Simulation summary

* KFrI₂ (No. 166), ε_biax = +3% in the (0001) plane: DFT (PBEsol) volume per atom 51.5 Å³/atom
* CuNiIn₂ (No. 123): DFT (PBEsol) volume per atom 15.6 Å³/atom
* Be₂Ge₂PAs₃ (No. 5): PBEsol+D3(BJ) volume per atom 18.5 Å³/atom
* AuYS₂ (No. 10): mBEEF volume per atom 23.8 Å³/atom
* LaYC4 (Cmmm): HSE06 hybrid DFT volume per atom 15.5 Å³/atom
* InLuRbFrI₆ (No. 216): r2SCAN meta-GGA volume per atom 49.4 Å³/atom
* IrBa₂O₄ (No. 139), uniaxial strain ∥ [110]: -1.5%: r2SCAN meta-GGA volume per atom 15.3 Å³/atom
* ZrHf₂S₄Se₂ (No. 156): optPBE-vdW volume per atom 24.3 Å³/atom